hydroxylated monoclinic ZrO2(-111), with 4.5 bridging OH per nm², surface Zr atom (bonded to 6 O, and to N of the adsorbate; 1.3 Å below the adsorbate-free surface's top heavy atom) beside intact adsorbed (3-aminopropyl)triethoxysilane, coverage 0.75 per nm² / PBEsol ΔSCF on r²SCAN+rVV10 geometries (remark: its lab check passed, but had no case like this; its calibration, in a metal, may not carry over; a bond of the surface opens; less sure for a transition metal in a compound) / core-level Zr 3d5/2 binding energy (from the vacuum level of the adsorbate-free surface, calibrated to one measured line) 185.92 eV